Calculated properties

According to AM05, RbScTe<sub>2</sub> in #166 has an electron band mass of 0.62 m_0.